DFT results

- aqueous oxidation of the Si-C bond of Si(OSiH3)3-CH3 (a cluster model of a low-k organosilicate) by H2O2 with F⁻, 3 further explicit waters, etchant at 1 mol/L, its parts already together, multistep oxidation: PBE0-D3(BJ)/SMD//B3LYP-D4 (remark: this method missed its lab check) ΔG(separated reactants → reactant complex) at 25 °C 26.9 kJ mol⁻¹, Gibbs energy of activation for TS1 measured from the separated reactants (Si-O formation and H transfer, 25 °C) 82.4 kJ mol⁻¹, Gibbs energy of the addition intermediate at 25 °C measured from the isolated reactants 77.3 kJ mol⁻¹, Gibbs energy of the second transition state relative to the separated reactants (C-O forms, Si-C breaks, O-O breaks and H transfer, 25 °C) 141.8 kJ/mol, relative Gibbs energy of the post-reaction complex (25 °C, separated reactants as zero) -307.5 kJ mol⁻¹
- aqueous cleavage of the In-O bond of In(OH)2(H2O)-OZn(OH)(H2O)2 (a cluster model of an oxide of In, Ga, Zn or Sn, such as IGZO or ITO) by HF2⁻, 3 further explicit waters, etchant at 1 mol/L, a path on which the metal first binds the new group: ωB97M-V/SMD//B3LYP-D4 (remark: this method missed its lab check; includes the metal's uptake of water; the metal may hold too few waters; forms with a further bridge, which can be much lower, were left out) ΔG(separated reactants → reactant complex) at 25 °C -19.2 kJ mol⁻¹, Gibbs free energy change at 25 °C from the separated reactants to transition state 1 (In-F bond-forming step) 0.7 kJ mol⁻¹, free energy of intermediate 1 (bond not yet cleaved, new ligand other than water bound to the metal) at 25 °C with respect to the separated reactants -36.4 kJ mol⁻¹, Gibbs free energy of TS2 (In–F bond formation) relative to the separated reactants at 25 °C -16.7 kJ mol⁻¹, Gibbs free energy of the second intermediate (bond intact, new non-water ligand on the metal) relative to the separated reactants at 25 °C -48.7 kJ mol⁻¹, relative free energy of TS3 (2 H transfers, 25 °C, isolated reactants = 0) -13.8 kJ mol⁻¹
- the aqueous cleavage of the Si-H bond of Si(SiH3)3-H (a cluster model of silicon) by water (helped by H3PO4), 3 further explicit waters, etchant at 1 mol/L, direct path with no adduct: LC-ωPBE-D3(BJ)/SMD//B3LYP-D4 (remark: this method missed its lab check) ΔG(separated reactants → reactant complex) at 25 °C 23.8 kJ mol⁻¹, ΔGTS relative to the free reactants at 25 °C (Si–O formed, Si–H broken, 4 H transferred) 144.3 kJ mol⁻¹, relative Gibbs energy of the post-reaction complex (25 °C, separated reactants as zero) -10.9 kJ mol⁻¹
- Si–C bond cleavage in the SiC or SiCO cluster model Si(CH₂SiH₃)₂F-CH₂SiH₃ by F⁻ in aqueous solution, 3 further explicit waters, etchant at 1 mol/L, associative path: LC-ωPBE-D3(BJ)/SMD//B3LYP-D4 (remark: this method missed its lab check) ΔG(separated reactants → reactant complex) at 25 °C 34.9 kJ mol⁻¹, Gibbs free energy change at 25 °C from the separated reactants to transition state 1 (Si-F bond-forming step) 46.1 kJ mol⁻¹, Gibbs energy of the addition intermediate at 25 °C measured from the isolated reactants 46.5 kJ mol⁻¹, Gibbs free energy of TS2 (Si–C bond cleavage with 2 H transfers) relative to the separated reactants at 25 °C 178.8 kJ mol⁻¹, relative Gibbs energy of the post-reaction complex (25 °C, separated reactants as zero) -37.5 kJ mol⁻¹
- Si-O bond breaking by F⁻(aq) in SiO₂ modeled as a Si(OSiH₃)₂(OH)-OH cluster, 3 further explicit waters, etchant at 1 mol/L, associative path: DLPNO-CCSD(T)/CBS//B3LYP-D4 plus ωB97M-V/SMD solvation (remark: this method missed its lab check) ΔG(separated reactants → reactant complex) at 25 °C 24.0 kJ mol⁻¹, Gibbs free energy change at 25 °C from the separated reactants to transition state 1 (Si-F bond-forming step) 42.6 kJ mol⁻¹, Gibbs energy of the addition intermediate at 25 °C measured from the isolated reactants 28.3 kJ mol⁻¹, Gibbs free energy of TS2 (Si–O bond cleavage with 2 H transfers) relative to the separated reactants at 25 °C 95.1 kJ mol⁻¹, relative Gibbs energy of the post-reaction complex (25 °C, separated reactants as zero) 23.9 kJ mol⁻¹
- aqueous-phase Si-C bond scission by acidic hydrolysis (H₃O⁺) in the Si(OH)₃-CH₂SiH₃ cluster model of SiC or SiCO, 4 further explicit waters, etchant at 1 mol/L, direct path with no adduct: LC-ωPBE-D3(BJ)/SMD//B3LYP-D4 (remark: this method missed its lab check; probably too high, as the hydronium must stay beside the bond) ΔG(separated reactants → reactant complex) at 25 °C 25.0 kJ mol⁻¹, Gibbs energy at 25 °C of the hydrogen-transfer transition state TS1 with respect to the infinitely separated reactants 162.3 kJ mol⁻¹, ΔG (separated reactants → intermediate, bond uncleaved, T = 25 °C) 136.3 kJ mol⁻¹, Gibbs energy of the second transition state relative to the separated reactants (Si-O forms, Si-C breaks and H transfer, 25 °C) 155.0 kJ/mol, relative Gibbs energy of the post-reaction complex (25 °C, separated reactants as zero) -46.8 kJ mol⁻¹
- the aqueous cleavage of the Al-Sb bond of Al(OH)2(H2O)-SbH2 (a cluster model of AlSb) by HBr, 3 further explicit waters, etchant at 1 mol/L, its parts already together, a path on which the metal first binds the new group: PBE0-D3(BJ)/SMD//B3LYP-D4 (remark: this method missed its lab check; includes the metal's uptake of water; the metal may hold too few waters) ΔG(separated reactants → reactant complex) at 25 °C -20.8 kJ mol⁻¹, Gibbs free energy change at 25 °C from the separated reactants to transition state 1 (Al-Br bond-forming step) -7.8 kJ mol⁻¹, free energy of intermediate 1 (bond not yet cleaved, new ligand other than water bound to the metal) at 25 °C with respect to the separated reactants -18.0 kJ mol⁻¹, ΔG of TS2 vs. separated reactants (Al–Sb cleavage, 25 °C) 23.2 kJ mol⁻¹, Gibbs energy of the second intermediate relative to the separated reactants (with the bond broken and a new group other than water on the metal, 25 °C) -1.9 kJ/mol, ΔG‡ for H transfer via TS3 measured from the separated reactants at 25 °C -3.1 kJ mol⁻¹
- the aqueous cleavage of the Si-H bond of SiF3-H by F⁻, 3 further explicit waters, etchant at 1 mol/L, associative path: ωB97M-V/C-PCM//B3LYP-D4 (remark: this method missed its lab check) ΔG(separated reactants → reactant complex) at 25 °C 35.3 kJ mol⁻¹, free-energy difference at 25 °C (first intermediate, an adduct, minus separated reactants) -37.8 kJ mol⁻¹, Gibbs free energy of TS2 (Si–O bond formation) relative to the separated reactants at 25 °C -22.3 kJ mol⁻¹, Gibbs free energy change from the separated reactants to the second intermediate, an adduct, at 25 °C -26.4 kJ mol⁻¹, Gibbs energy of the third transition state relative to the separated reactants (Si-H breaks and 3 H transfers, 25 °C) 39.1 kJ/mol, relative Gibbs energy of the post-reaction complex (25 °C, separated reactants as zero) -129.7 kJ mol⁻¹